DFT results

Calculations on MnInAlS4 (I-4) with r2SCAN+rVV10 yield a calculated Kane energy at the minimum direct band gap of 1.10 eV. Calculations on In4Rh2Sc5 (Pbam) with DFT (r2SCAN) yield a lightness index L* of 76, an a* (CIE 1976 L*a*b*) of 0.00, a lowest principal plasma energy of 2.28 eV, an intermediate principal plasma energy normalized to the largest of 0.58, a flat-surface solar absorptance of 44 % and a 633 nm reflectivity contrast between light polarizations of 4 points.